Calculations on Si on Ge's site next to interstitial O in diamond-cubic Ge (Fd-3m) (in its lowest form at each charge) with DD-r²SCAN yield a relaxation volume in charge state 0 of 11.1 Å3, a (dE_f/dε_∥)_min over orientations, (001) biaxial strain, tension positive, q = 0 of -70 meV/%, a largest (most positive or least negative) strain derivative of the formation energy among defect orientations, (001) biaxial tension, q = 0 of -65 meV/%, a strain sensitivity of the defect formation energy under [110] uniaxial tensile stress, signed minimum over orientations (q = 0) of -80 meV/% and a dE_f/dε for uniaxial stress ∥ [110] (ε > 0 in tension, q = 0, max. over orientations) of 11 meV/%.
Calculations on interstitial W next to a vacancy of Co in CoSi2 (Fm-3m) (in a hole beside the vacant site) with DFT (r2SCAN) yield a relaxation volume in a 192-site supercell of 12.6 Å3, a separation between the defect atom and its nearest Si neighbour of 2.42 Å, an offset of the W atom from the centre of the vacant lattice site of 2.56 Å and a Bader net charge of the tungsten atom forming the defect of 0.13 e.
Calculations on interstitial Sb in alpha-quartz GeO2 (P3121) (in the lowest form on its migration path) with hybrid DFT (HSE06) (remark: a rival form or path lies close; not checked against measurements) yield a V_rel (q = +3, E_F = VBM) of 13.4 Å3 and a ΔV_rel (q = +3, E_F = E_C) of 40.4 Å3.
Calculations on an interstitial tin atom (Sn_{i}) in bixbyite Sc2O3 (lowest-energy structure on the migration pathway) with DFT (r2SCAN) (remark: a rival form or path lies close; not checked against measurements) yield a V_rel (q = +4, E_F = VBM) of 15.9 Å3 and a ΔV_rel (q = +4, E_F = E_C) of 21.1 Å3.